DFT results

| Compound | System | Functional | Remark | E_ads of the molecule (negative = bound) [eV] |
|---|---|---|---|---|
| methylated a-SiO₂ representing SiOCH, with surface densities of 2.8 nm⁻² for Si-CH₃ and 1.4 nm⁻² for OH | trihydrido(trimethylamine)aluminium adsorbed on a full inhibitor layer of (dimethylamino)trimethylsilane (bound by SiMe3(NMe2) + H* → SiC3H9* + C2H7N; 0.7 per nm²), in-plane cell area 1.45 nm² | ωB97M-V//r2SCAN+rVV10 | not checked against measurements; one patch of a glass that a learned potential made; the slab may have a lower form | -0.59 |
| clean amorphous Al₂O₃ | bis(ethylcyclopentadienyl)ruthenium adsorbed on a full inhibitor layer of aniline (bound by aniline → C6H6N* + H*; 2.7 per nm²), less one molecule per cell,, in-plane cell area 1.11 nm² | HSE06-D3(BJ)//r2SCAN+rVV10 | not checked against measurements; crowded by its periodic images; one patch of a glass that a learned potential made | -1.45 |
| hydroxylated monoclinic HfO2(-111), with 2.3 terminal OH and 2.3 bridging OH per nm² | MoO2Cl2 adsorbed on a full inhibitor layer of (dimethylamino)trimethylsilane (bound by SiMe3(NMe2) + H* → SiC3H9* + C2H7N; 3.1 per nm²), less one molecule per cell,, 1.31 nm² cell | optB88-vdW//r2SCAN+rVV10 | not checked against measurements; the reference layer relaxed to a lower form | -1.81 |
| bare Rh(111) | HfCl4 adsorbed on a full inhibitor layer of butanethiol (bound by BuSH → C4H9S* + ½ H2; 7.0 per nm²), 0.99 nm² cell | optB88-vdW//r2SCAN+rVV10 | not checked against measurements; its electronic state is in doubt; r2SCAN+rVV10's magnetism here may be an artefact | -0.38 |
| amorphous WO3 with 4.1 OH per nm² (a model of tungsten's native oxide), carrying the product of O-H* + Ru(acac)2(CO)2 → O-Ru(acac)(CO)2* + Hacac | H2 adsorbed, 1.46 nm² cell | r2SCAN+rVV10 | not checked against measurements; one patch of a glass that a learned potential made; the precursor's own reaction is doubtful | -0.09 |
| amorphous MoO₃ with an OH density of 4.1 nm⁻², as a model of native Mo oxide | (1-ethyl-1,4-cyclohexadiene)(ethylbenzene)ruthenium adsorbed, in-plane cell area 1.46 nm² | rev-vdW-DF2//r2SCAN+rVV10 | not checked against measurements; one patch of a glass that a learned potential made | -1.85 |
| bare TiN(100) | MoO2Cl2 adsorbed on a full inhibitor layer of pyrrole (bound by pyrrole → C4H4N* + ½ H2; 3.9 per nm²), less one molecule per cell,, 1.78 nm² cell | r2SCAN+rVV10 | not checked against measurements | -3.75 |
| OH- and H-passivated Si(100)-(2×1) with one of each on every dimer and the OH groups lined up on a single side of the row | tricarbonyl(trimethylenemethane)ruthenium adsorbed, in-plane cell area 1.18 nm² | optB88-vdW//r2SCAN+rVV10 | not checked against measurements | -0.68 |